Computed values

clean Mo(110), N atom (bonded to C and Mo, and to Mo of the surface; one of 2 alike) of intact adsorbed Mo(NtBu)2(NMe2)2, 0.65 nm⁻² coverage by r²SCAN+rVV10 (remark: at best metastable, as a reacted form is lower) → bond length N-C 1.48 Å, bond length N-Mo 2.07 Å, bond length N-Mo (to the surface) 1.97 Å, height above the adsorbate-free surface's top heavy atom 2.3 Å